Simulation summary

Q: What does RPBE give for a single fluorine atom on the (110) face of aluminum (remark: the same calculation in r2SCAN+rVV10 missed its lab check on barriers)?
A: The E_d (hopping, easiest direction) is 0.284 eV and the activation energy for adatom hopping in the second easiest direction is 0.552 eV.

Task: estimate the r²SCAN+rVV10 result for a single copper adatom on two pseudomorphic layers of Zn on Cu(100) (remark: not checked against measurements; the search for paths was incomplete; a lower site may have been missed; the adatom is metastable, as it's lower once it enters or rearranges the surface; it may sink or react before it hops; the adatom is partly embedded, or the surface buckles under it; probably depends on the cell's size; the added element's arrangement is assumed).
Answer: E_d (hopping, easiest direction) 0.211 eV